Within PBEsol+D3, InGeO3 (space group P-31m) is found to have a mean electron mass of 0.23 electron masses.
Within r²SCAN+D3(BJ), fcc Ar (space group Fm-3m) is found to have a mean electron mass of 0.57 electron masses. Experiment gives Ar (Fm-3m) an electron mass of 0.45 m_e (solid, from Wannier series of CH3I impurity, impurity exciton spectra).
zinc-blende Si0.5Ge0.5 (under uniaxial strain of +1% in the [001] direction) was studied in GFN1-xTB (tight binding), where its mean electron mass equals 0.31 electron masses.
orthorhombic Sr4SiGeO8 (space group Cmmm) was studied in DFT-PBEsol, where its mean electron mass equals 0.43 electron masses.